First-principles data

Task: estimate the PBEsol+D3 result for rocksalt indium monoselenide (Fm-3m) (remark: doubtful: it includes the strain energy of another functional's geometry).
Answer: relative total energy (R3m phase taken as zero) -5.77 meV per atom

Task: estimate the MS0 result for Al4NbZr (F-43m).
Answer: ΔH_f -0.4 eV atom⁻¹